DFT results

rev-vdW-DF2 gives RhCl(PF3)2 on the Al/Rh-terminated (110) surface of RhAl (remark: some starts fell apart, so it may be short-lived) a shortest Rh–Al bond length between adsorbate and surface of 2.50 Å, a nearest-neighbor distance from adsorbate Rh to surface Rh of 2.85 Å, a shortest Cl–Rh bond length between adsorbate and surface of 2.43 Å, a Rh–Cl bond distance in the adsorbate of 2.50 Å, a Rh–P bond distance in the adsorbate of 2.21 Å and a longest F–P bond in the adsorbed species of 1.59 Å.